| Crystal | Space group | System | Theory | Remark | Result |
|---|---|---|---|---|---|
| gaseous Sn(NEtMe)⁺ | - | singlet, cation of: (ethylmethylamido)tin | ωB97X-D3(BJ) | - | Sn Hirshfeld charge 0.79 e; NMeEt ligand charge (Hirshfeld) 0.22 e |
| bond-breaking step that turns adsorbed HCO into adsorbed CH plus oxygen adatom on Al/Ir-terminated IrAl(110) | - | - | harmonic transition-state theory on rev-vdW-DF2 | this method missed its lab check on barriers | log10 of the forward rate constant in s⁻¹ at 200 °C 1.9; log10 of the forward rate constant in s⁻¹ at 300 °C 3.8; log10 of the forward rate constant in s⁻¹ at 400 °C 5.2; log10 kb (s⁻¹ per site, unit coverages) at 300 °C 3.3 |
| clean (100) surface of TiN | - | reaction MoCl5 → MoCl4* + Cl* at a full inhibitor layer of butanethiol (bound by BuSH → C4H9S* + ½ H2; 5.6 per nm²), 1.78 nm² cell, gas at 10 Pa | transition-state theory on r2SCAN+rVV10 | not checked against measurements; from a constrained structure, not a true saddle; other bonds change too; the adsorbed precursor is ionized, so this holds only at about one per cell; the inhibitors move aside, over an unknown barrier; the product can fall back, so it assumes a further step that takes 1 s; the reference layer relaxed to a lower form; the top may be a constrained point on the way into the layer; with estimated vibrations | log10 of the site-normalized net reaction rate in s⁻¹ at 250 °C, with competing channels neglected -17.3; log10 of the site-normalized net reaction rate in s⁻¹ at 400 °C, with competing channels neglected -13.8; log10 of the site-normalized net reaction rate in s⁻¹ at 550 °C, with competing channels neglected -13.6 |
| amorphous InGaZnO4 of low density (5.53 g/cm³) | - | O atom (neighbours In at 2.15 Å (which has 6 O), In at 2.22 Å (6 O), Zn at 2.26 Å (3 O), In at 2.45 Å (5 O), In at 2.46 Å (6 O); 2.69 Å from the defect) at an O vacancy holding one H (charge 0; as H on metal; the missing O was bonded to 1 In and 2 Zn; nearest metals Zn at 1.3 Å, Zn at 2.1 Å, In at 2.1 Å, Ga at 3.1 Å and Zn at 3.7 Å) | LAK on r2SCAN geometries | a learned potential made the glass; it may ionize in a larger cell; this form is never the stable one in HSE06 | s-projected atomic spin population (PAW sphere) 0.015 electrons; on-site p spin magnetisation within the PAW radius 0.082 electrons |
| Li2PdSb | F-43m | r2SCAN structure | LAK | - | ρλ at constant λ 11.7 ×10⁻¹⁶ Ω m² |
| WF6 on β-Si3N4(0001) (6.0 F/nm², 6.0 NH/nm²) | - | coverage 0.67 per nm², intact | rev-vdW-DF2//r2SCAN+rVV10 | not checked against measurements | adsorption energy E_ads (negative = exothermic) -0.26 eV |
| hydroxylated m-HfO2(-111) slab with 2.3 singly coordinated and 2.3 bridge-bonded OH groups per nm² of surface | - | O atom (in C5H13O2Si; bonded to C and Si, and to Hf of the surface; one of 2 alike) of the adsorbed product of the step O-H* + Si(nPr)(OMe)3 → O-Si(nPr)(OMe)2* + MeOH, coverage 0.76 per nm² | r2SCAN on r2SCAN+rVV10 geometries | the product may have lower forms | Bader charge on O in the ground state -1.37 e; QTAIM charge of O in the presence of the core hole, including the hole's charge -0.81 e; gain in QTAIM electron population of the adsorbate due to the core hole (exaggerates the charge transfer) 0.19; peak-to-peak variation of the initial-state oxygen 1s shift among like atoms 0.21 eV |
| gas-phase reaction MoO2(tBu-amd)2 + H2 → MoO2H(tBu-amd) + HtBu-amd | - | tBu-amd: N,N'-di-tert-butylacetamidinato | ωB97M-V//PBE0-D3(BJ) | not checked against measurements | enthalpy of activation at 298 K (one step, relative to separated reactants) 154.7 kJ mol⁻¹; one-step Gibbs free energy barrier at 298 K and 1 bar relative to the separated reactants 194 kJ mol⁻¹; one-step Gibbs free energy barrier at 500 K and 1 bar relative to the separated reactants 221 kJ mol⁻¹; one-step Gibbs free energy barrier at 700 K and 1 bar relative to the separated reactants 248 kJ mol⁻¹ |
| Cu adatom on (100)-oriented C2/m CuAl with a mixed Al/Cu top layer | - | ideal cut, lowest-energy termination, cell with β = 125° | RPBE | the same calculation in r2SCAN missed its lab check on pure metals' adatoms; a lower form of the defect may exist; this ideal face wouldn't be stable in equilibrium | Em (∥ [0-10]) 0.18 eV; sum of formation and migration energies for diffusion along [0-10], stoichiometric composition at 300 °C 0.86 eV |
| Al(iPr-amd)(C2H5)2 adsorbed on Al-terminated θ-CuAl2(001) | - | iPr-amd: N,N'-diisopropylacetamidinate | rev-vdW-DF2 | - | ZPE change on adsorption 0.01 eV; Bader charge on the adsorbate (net) -1.73 e; ΔΦ (after minus before adsorption) at one adsorbate per 1.83 nm² -0.39 eV; maximum harmonic vibrational wavenumber of the adsorbate 3064 cm⁻¹ |
| pair of neutral Be and Cd atoms in vacuum | - | lowest electronic state found | scalar-relativistic r2SCAN | - | highest occupied molecular orbital (HOMO) energy at r = 0.125 Å -5.98 eV; highest occupied molecular orbital (HOMO) energy at r = 0.15 Å -6.00 eV; highest occupied molecular orbital (HOMO) energy at r = 0.2 Å -6.17 eV; highest occupied molecular orbital (HOMO) energy at r = 0.25 Å -5.13 eV; highest occupied molecular orbital (HOMO) energy at r = 0.3 Å -5.04 eV; highest occupied molecular orbital (HOMO) energy at r = 0.35 Å -5.15 eV |
| gas-phase reaction e + TiH3(SH) → SH⁺ + TiH3 + 2e | - | - | PBE0-D3(BJ)//ωB97X-D3(BJ) | not checked against measurements | 0 K thermochemical limit for the reaction 13.56 eV |